Simulation summary

| crystal | case | functional | remark | result |
|---|---|---|---|---|
| amorphous In-Ga-Zn oxide (In:Ga:Zn = 1:4:1) | O atom (neighbours Ga at 1.92 Å (which has 5 O), Ga at 1.95 Å (3 O), Zn at 2.04 Å (4 O), Ga at 2.14 Å (6 O); 2.47 Å from the defect) at an O vacancy holding two H (charge 0; as two H on metals; the missing O was bonded to 1 In, 1 Ga and 1 Zn; nearest metals Ga at 1.7 Å, Zn at 2.1 Å, In at 2.3 Å, Ga at 3.3 Å and Ga at 3.7 Å) | DFT (r2SCAN) | not checked against measurements; a learned potential made the glass; with the core hole its sign may differ | initial-state contribution to the O 1s binding energy shift from the average over O atoms in the defect-free film 0.66 eV; initial-state oxygen 1s core-electron binding energy minus that of the same atom without the defect 0.41 eV |
| lead diffusion in the Rh lattice | - | DFT (r2SCAN) | this method missed its lab check | activation energy for diffusion (including any defect formation energy) 3.24 eV |
| loss of one Br atom from adsorbed Hf(NH)Br$_3$ to the Hf/N-terminated HfN(100) surface, leaving Hf(NH)Br$_2$* and Br* | - | optB88-vdW//rev-vdW-DF2 | this method puts whole depositions too far uphill | ΔE of reaction with adsorbates at infinite separation 0.61 eV |
| Zn-doped polar orthorhombic ZrO$_2$ (Pca2₁) with Zn on 3.12% of cation sites and charge-compensating vacancies on 1.56% of O sites | epitaxially strained to the (001) plane of the polar phase at +2% biaxial strain, in its own lowest-energy orientation, single Zr$_{31}$ZnO$_{63}$ SQS | r2SCAN+rVV10 | - | effective CN of Zn 4.9; average length of bonds to Zn 2.082 angstrom; effective CN of Zr 6.5; average length of bonds to Zr 2.149 angstrom; effective CN of O 3.3; average length of bonds to O 2.147 angstrom |
| bond-breaking step SiCl$_2$CH$_3$* → CH$_3$* + SiCl$_2$* on the Mo/Si-terminated (110) slab of tetragonal MoSi$_2$ | - | rev-vdW-DF2 | not checked against measurements | ΔE of reaction with adsorbates at infinite separation 0.64 eV |
| the aqueous cleavage of the Si-N bond of SiF3-N(CH3)SiH3 (a cluster model of SiCN) by acid hydrolysis with H3O⁺ | 3 further explicit waters, etchant at 1 mol/L, associative path | ωB97M-V/SMD//B3LYP-D4 | this method missed its lab check; in ωB97M-V/SMD it lies below a neighboring minimum, so is no barrier from that side | free energy of the H-transfer transition state TS3 relative to the isolated reactants at 25 °C 14.5 kJ/mol |
| gaseous AlCl2(NiPr2) | name: dichloro(diisopropylamido)aluminium | G0W0@ωB97X-D3(BJ)//ωB97X-D3(BJ) | not checked against measurements | E$_B$ of occupied level 2 (numbered from the HOMO, degenerate levels grouped) 11.2 eV; E$_B$ of occupied level 3 (numbered from the HOMO, degenerate levels grouped) 11.8 eV; E$_B$ of occupied level 4 (numbered from the HOMO, degenerate levels grouped) 12.0 eV; E$_B$ of occupied level 5 (numbered from the HOMO, degenerate levels grouped) 12.3 eV; E$_B$ of occupied level 6 (numbered from the HOMO, degenerate levels grouped) 12.4 eV; E$_B$ of occupied level 7 (numbered from the HOMO, degenerate levels grouped) 12.5 eV |
| adlayer of 1,5-cyclooctadiene on the Ir(100) surface | 1.19 nm² cell, cod: 1,5-cyclooctadiene | optB88-vdW//rev-vdW-DF2 | not checked against measurements | integral adsorption energy per adsorbate at 0.8 nm⁻² (negative if bound) -2.72 eV; integral adsorption energy per adsorbate at 1.7 nm⁻² (negative if bound) -2.70 eV; integral adsorption energy per adsorbate at 3.4 nm⁻² (negative if bound) -2.19 eV |